α-aluminium oxide, Si replacing Al, charge -1, C3 symmetry, atom: the defect's Si, with 3 O as neighbours by RPBE at r2SCAN's lattice → largest wavenumber from the one-atom partial Hessian (rest of the lattice frozen) 540 cm⁻¹